When VW [Fd-3m] is calculated with derived from r2SCAN, and from the RPA on the lowest face (on RPBE's orbitals, with r2SCAN's relaxation), the Rice–Thomson ratio μb/γ (b = atomic spacing, γ = RPA surface energy) is 4.8.